Computed values

Compound, System, Theory, Remark, ΔE_ads for the molecularly adsorbed state (negative = stable) [eV]
"methylated a-SiO2 slab modeling SiOCH, bearing 2.8 Si-CH3 groups and 1.4 OH groups per nm²", "triethylaluminium adsorbed, in-plane cell area 1.45 nm²", optB88-vdW//r²SCAN+rVV10, not checked against measurements; one patch of a glass that a learned potential made; the slab may have a lower form, -1.21
clean ruthenium (0001) surface, "ethanethiol adsorbed, in-plane cell area 1.01 nm²", RPBE//r²SCAN+rVV10, not checked against measurements, -0.70
a-Si3N4 with 4.3 NH2/nm² and 4.3 NH/nm², "Mo(CO)6 adsorbed on a full inhibitor layer of acetic acid (bound by AcOH + NH2* → C2H3O2* + NH3; 4.3 per nm²), in-plane cell area 1.16 nm²", HSE06-D3(BJ)//r²SCAN+rVV10, not checked against measurements; one patch of a glass that a learned potential made; the slab has a lower form, -0.64
bare W(110), "dicarbonyl(methylcyclopentadienyl)(nitrosyl)molybdenum adsorbed on a full inhibitor layer of aniline (bound by aniline → C6H6N* + ½ H2; 2.0 per nm²), 1.48 nm² cell", r²SCAN+rVV10, not checked against measurements, -4.17
pristine (100) surface of TiN, "(2,4-dimethylpentadienyl)(ethylcyclopentadienyl)ruthenium adsorbed on a full inhibitor layer of acetic acid (bound by AcOH → C2H3O2* + ½ H2; 5.6 per nm²), in-plane cell area 1.78 nm²", r²SCAN+rVV10, not checked against measurements; its electronic state is in doubt, -0.63